CHC on CO-precovered Rh(111) (6.0 CO/nm²), simulation cell of 1.01 nm² in the surface plane | r2SCAN+rVV10//rev-vdW-DF2 (remark: the same calculation in rev-vdW-DF2 missed its lab check on clean surfaces; the slab's lower magnetic state isn't used) | formation energy w.r.t. CH₄(g) + H₂(g) 2.82 eV | ΔΔE_ads vs. clean surface (positive = weaker binding) 0.25 eV
monoclinic Ga₂O₃, Niᵢ | HSE06 | r_min(Ni–O), charge state q = +4 1.82 angstrom | r_min(Ni–O), charge state q = +3 1.82 angstrom | r_min(Ni–O), charge state q = +2 1.91 angstrom | r_min(Ni–O), charge state q = +1 1.83 angstrom | r_min(Ni–O), charge state q = 0 1.80 angstrom
Al(CH₃)₂Cl₂ on the mixed aluminum/cobalt-terminated CoAl (110) surface | rev-vdW-DF2 (remark: a bond is so stretched that an adsorbate may be little more than its pieces; a pose with a barely broken bond is lower; some starts fell apart, so it may be short-lived) | net charge of the adsorbed species by Bader analysis -0.83 e | ΔΦ_ads at an area of 0.91 nm² per adsorbate -0.14 eV | maximum harmonic vibrational wavenumber of the adsorbate 2990 1/cm
hydroxylated monoclinic ZrO2(-111), with 4.5 bridging OH per nm², reaction O-Zr(NEtMe)3* + H2O → O-Zr(NEtMe)2(OH)* + HNEtMe (co-reactant's ligand exchange; following O-H* + Zr(NEtMe)4 → O-Zr(NEtMe)3* + HNEtMe; the grafted Zr is bonded to two O of the surface), 1.33 nm² cell | transition-state theory on rev-vdW-DF2//r2SCAN+rVV10 (remark: r2SCAN+rVV10 missed its lab check on barriers; the barrier may be largely the molecule's release from another site) | common logarithm of the rate constant in s⁻¹ for the adsorbed reactant to cross the barrier at 400 °C 6.5
amorphous In-Ga-Zn-O (In:Ga:Zn = 3:1:2), In atom (neighbours O at 2.05, 2.10, 2.11, 2.19 and 2.21 Å; nearest metal Zn at 2.98 Å; 5.01 Å from the defect) at an O vacancy holding one H (charge 0; as H on metal; the missing O was bonded to 3 In and 1 Ga; nearest metals In at 2.0 Å, Ga at 2.1 Å, In at 2.2 Å, In at 2.3 Å and Zn at 3.2 Å) | LAK on r2SCAN geometries (remark: not checked against measurements; a learned potential made the glass; it may ionize in a larger cell; the isotropic part lacks core polarization; this form is never the stable one in HSE06) | isotropic ¹¹⁵In HFCC 56.6 MHz | ¹¹⁵In A-tensor principal value (smallest by absolute value) 54.5 MHz | principal ¹¹⁵In hyperfine coupling constant of intermediate magnitude 54.9 MHz | principal ¹¹⁵In hyperfine coupling constant of greatest magnitude 60.4 MHz
amorphous In-Ga-Zn-O (In:Ga:Zn = 1:3:2), O atom (neighbours Ga at 1.84 Å (which has 3 O), Zn at 1.94 Å (4 O), In at 2.07 Å (5 O); 2.95 Å from the defect) at an O vacancy holding one H (charge 0; as H on metal; the missing O was bonded to 3 Ga; nearest metals Ga at 1.8 Å, Ga at 1.8 Å, Ga at 2.0 Å, Ga at 3.5 Å and Zn at 3.5 Å) | r2SCAN (remark: a learned potential made the glass; it may ionize in a larger cell; this form is never the stable one in HSE06) | local s spin magnetization inside the PAW sphere 0.006 electrons | np↑ − np↓ within the atomic PAW sphere 0.043 electrons
isolated Li⁰–Hg⁰ atom pair, classical trajectories on the repulsive branch of the lowest potential curve found, at the stated c.m. energy | scalar-relativistic MP2 (remark: not checked against measurements) | MTCS at 100 eV 2.38 Å² | MTCS at 300 eV 1.25 Å² | MTCS at 1000 eV 0.555 Å²
Al-La compound Al₂La (space group Fd-3m), Alᵢ | LAK + defect scattering theory (remark: not checked against measurements; less reliable, as a host atom has left its site; another form may be the real one; may not be converged with the cell's size) | residual resistivity per atomic percent in the dilute limit 22.8 μΩ cm per at.%
aqueous [WO(O2)2(OH)2]²⁻, distorted pentagonal bipyramidal, singlet, ligand bound by 4 O; ligand, in any protonation state: peroxide | ωB97M-V/SMD//B3LYP-D4 with no outer waters | highest occupied molecular orbital (HOMO) energy -9.107 eV | LUMO energy (may be a diffuse state) 1.043 eV | solvation free energy (continuum model) -883.2 kJ mol⁻¹ | electric dipole moment with respect to the center of mass 2.43 D
an O vacancy holding one H in amorphous In-Ga oxide (In:Ga = 1:1), charge -1, with H bonded to In at 1.78 Å, and 2.85 Å from the nearest O | r2SCAN (remark: a learned potential made the glass; this method's wavenumbers just missed their lab check) | frequency of the highest harmonic H mode 1534 1/cm | net charge on H by Bader partitioning -0.44 e
amorphous In-Ga-Zn oxide (In:Ga:Zn = 4:1:1), In atom (bonded to 5 O at 2.07 to 2.17 Å), defect-free, quenched sample 1 | r2SCAN (remark: such values missed their lab check, which had only other elements; a learned potential made the glass) | nuclear quadrupole interaction constant C_Q(¹¹⁵In) 83 MHz | quadrupolar asymmetry parameter ηQ 0.37
interstitial H in amorphous In-Ga-Zn-O with an In:Ga:Zn atomic ratio of 1:2:1, 171-atom cell, configuration 8, Fermi energy at the conduction band edge, ½H₂ reference | r2SCAN (remark: a learned potential made the glass; not checked against measurements) | E_form (q = +1, most stable site) -1.24 eV | minimum E_form over sites (q = -1, non-hydride structures omitted at q = -1) -0.02 eV
gaseous Ru(CO)3(py), name: tricarbonyl(pyridine)ruthenium | ωB97M-V//ωB97X-D3(BJ) (remark: not checked against measurements) | vertical IE 7.15 eV | IE_ad 6.15 eV | vertical electron affinity EA_v 0.50 eV | AEA 0.87 eV | VDE of the anion 1.11 eV
an isolated pair of neutral Co and Tl atoms, lowest electronic state found, spin-unrestricted | scalar-relativistic MP2 (remark: unlike r2SCAN's) | net number of unpaired electrons at 0.8 Å 0.00
product complex for the gas-phase ligand-exchange reaction Ga(CH₃)₃ + TiCl₄ → Ga(CH₃)₂Cl + Ti(CH₃)Cl₃, spin-zero state | ωB97X-D3(BJ) | Ti–C distance (bond formed in the reaction) 2.03 angstrom | Mayer bond order of the Ti–C bond formed in the reaction 1.21
monoclinic NbTe₂, r2SCAN-optimized geometry with lattice parameters b < c < a | r2SCAN + Boltzmann transport with a constant mean free path (remark: this method missed its lab check; without dispersion, so weakly bound layers or chains may lie too far apart; the bands' parts of the mean Hall coefficient nearly cancel, so unequal scattering could change even its sign; so anisotropic that a polycrystal's value can lie far from the mean) | low-field ordinary Hall constant at 295 K, averaged over field directions (positive if hole-like) 0.590 ×10⁻¹⁰ m³/C
SiO₂ film on the Si(001) substrate in model 4, mean line of the regular Si atoms inside the amorphous SiO2 in a stack | HSE06 ΔSCF (remark: one small model of the interface; the frozen core made Si's shifts 12% too large in test molecules; includes this model's interface dipole) | EB − ⟨EB⟩ for Si 2p (average taken inside the Si layer) 4.06 eV
gaseous tris(dimethylamido)aluminium dimer ([Al(NMe2)3]2), N atom (bonded to 2 C and 2 Al; one of 2 alike), isolated molecular species | r2SCAN on r2SCAN+rVV10 geometries | ground-state QTAIM charge of N -1.54 e | QTAIM charge of N in the presence of the core hole, including the hole's charge -1.34 e
amorphous InGaZnO4, In atom (with a share of the trapped electrons; neighbours O at 2.10, 2.17 and 2.22 Å; nearest metal Ga at 2.57 Å; 5.11 Å from the defect) at an O vacancy holding one H (charge -1; as H on metal; the missing O was bonded to 1 In, 1 Ga and 2 Zn; nearest metals Zn at 1.9 Å, Zn at 2.1 Å, In at 2.7 Å, Ga at 2.7 Å and Zn at 3.1 Å) | LAK on r2SCAN geometries (remark: such values missed their lab check, which had only other elements; a learned potential made the glass; metals trap two of the electrons, and in HSE06 such forms are almost never as stable as charge +1) | nuclear quadrupole interaction constant C_Q(¹¹⁵In) -352 MHz | quadrupolar asymmetry parameter ηQ 0.60
amorphous In-Ga-Zn-O (In:Ga:Zn = 2:1:1), O atom (neighbours Zn at 1.91 Å (which has 4 O), Zn at 1.98 Å (4 O), In at 2.20 Å (5 O), In at 2.39 Å (6 O); 2.67 Å from the defect) at an O vacancy (charge +2; the missing O was bonded to 3 In and 1 Zn; nearest metals In at 2.2 Å, In at 2.6 Å, Zn at 2.7 Å, In at 2.7 Å and In at 3.3 Å) | r2SCAN ΔSCF (remark: not checked against measurements; a learned potential made the glass; includes a lasting rearrangement of the glass; without the cell's charged background, about 0.2 eV higher per unit of positive charge) | ΔBE(O 1s) relative to the O mean in the defect-free film 0.32 eV
gaseous NiCl | PBE0-D3(BJ) | dipole moment μ 4.74 D | HOMO energy level -6.70 eV | calculated HOMO/LUMO gap, ΔEH-L 3.69 eV | ZPE correction to the electronic energy 2.5 kJ mol⁻¹ | S°_298 242 J/(mol K) | harmonic IR peak position of the most intense band 426 1/cm
reaction Ru(cyclo[CCHCHCHCH])(Cp)* → Ru(Cp)* + cyclo[CCHCHCHCH]* on Al-terminated RuAl(100) | optB88-vdW//rev-vdW-DF2 (remark: this method puts whole depositions too far uphill) | reaction energy at infinite separation of the adsorbed species -0.06 eV
BN (space group F-43m), As_B at the ISF on the (111) plane, charge state 0 | PBEsol on r2SCAN geometries (remark: not checked against measurements; a lower structure may be missing) | segregation energy at the site closest to the fault plane (negative = bound) -0.196 eV
amorphous In-Ga-Zn-O (In:Ga:Zn = 2:1:2), In atom (bonded to 6 O at 2.10 to 2.36 Å), sample 4, generated by quenching, no defect introduced | HSE06 on r2SCAN geometries (remark: such values missed their lab check, which had only other elements; a learned potential made the glass) | nuclear quadrupole interaction constant C_Q(¹¹⁵In) -225 MHz
wurtzite CoO(0001) with 5.7 bridging OH per nm² (a model of cobalt's native oxide), tetrakis(dimethylamido)hafnium adsorbed on a full inhibitor layer of butanethiol (bound by BuSH + OH* → C4H9S* + H2O; 5.7 per nm²), less one molecule per cell,, 1.40 nm² cell | rev-vdW-DF2//r2SCAN+rVV10 (remark: not checked against measurements; this method nearly closes the oxide's gap) | adsorption energy of the intact molecule, negative when bound -0.47 eV
amorphous In-Ga-Zn-O (In:Ga:Zn = 3:1:1), In atom (bonded to 6 O; 3.38 Å from the defect) at interstitial H (charge -1; as H on metal; nearest metals Ga at 1.7 Å, In at 1.8 Å, Zn at 2.7 Å, In at 3.2 Å and In at 3.3 Å) | HSE06 on r2SCAN geometries (remark: such values missed their lab check, which had only other elements; a learned potential made the glass; usually not the lowest form at this charge) | nuclear quadrupole interaction constant C_Q(¹¹⁵In) 181 MHz
Ru(0001) with 1 ML of H in fcc sites, surface Ru atom (bonded to 2 H and 9 Ru, and to O of the adsorbate; level with the adsorbate-free surface's top heavy atom; one of 3 alike) beside reacted O2 (turned into HO2 (with H from the slab, on Ru)), at a coverage of 0.99/nm² | RPBE ΔSCF on r2SCAN+rVV10 geometries (remark: other products may be lower) | Ru 3d5/2 core-level binding energy relative to EF (calibrated against one experimental peak) 280.01 eV | Ru 3d5/2 BE shift from the substrate signal 0.01 eV
mixed OH- and H-terminated Si(100)-(2×1), one of each on every dimer, OH all on one side of the dimer row, reaction O-H* + HfCl4 → O-HfCl3* + HCl (first ligand exchange), 1.18 nm² slab cell | rev-vdW-DF2//r2SCAN+rVV10 (remark: not checked against measurements) | E_ads before reaction (negative = bound) -1.03 eV | overall reaction energy, from separated reactants to separated products -0.42 eV | pre-desorption reaction energy, from separated reactants to adsorbed products -0.63 eV | desorption energy E_des (gaseous product) 0.21 eV
aqueous cleavage of the Si-Si bond of SiH(OSiH3)(SiH3)-SiH3 (a cluster model of silicon's native oxide) by water, pure water, 3 explicit water molecules added, via the associative pathway | ωB97M-V/SMD//B3LYP-D4 (remark: this method missed its lab check) | product complex (PC) electronic energy relative to infinitely separated reactants -122.4 kJ mol⁻¹
antipolar Pbca ZrO₂ co-doped with 12.5% Ta on the cation sublattice and 6.25% N on the anion sublattice, fully relaxed, single Zr₂₈Ta₄O₆₀N₄ SQS | HSE06 on r2SCAN+rVV10 geometries (remark: not checked against measurements) | total energy relative to the ferroelectric orthorhombic phase (Pca21) -1.7 meV per formula unit
amorphous In-Ga-Zn-O (In:Ga:Zn = 1:1:4), O atom (bonded to 2 In and 2 Zn; 3.09 Å from the defect) at interstitial H (charge -1; as a hydroxyl; nearest metals Zn at 2.3 Å, In at 2.6 Å, Ga at 2.7 Å, In at 2.8 Å and Ga at 2.8 Å) | HSE06 on r2SCAN geometries (remark: such values missed their lab check; a learned potential made the glass; it may ionize in a larger cell; metals trap two of the electrons, and in HSE06 such forms are almost never as stable as charge +1) | C_Q(¹⁷O) 2.38 MHz
reaction MoBr₄(g) + 4/3 Si₃H₈(g) → MoSi₂(s) + 2 SiBr₂(g) + 16/3 H₂(g) | optB88-vdW//rev-vdW-DF2 (remark: this method missed its lab check, putting depositions too far uphill) | reaction energy without zero-point or thermal corrections -1.01 eV | reaction free energy at 200 °C with each gas at 1 bar -3.81 eV | reaction free energy at 300 °C with each gas at 1 bar -4.32 eV | reaction free energy at 400 °C with each gas at 1 bar -4.85 eV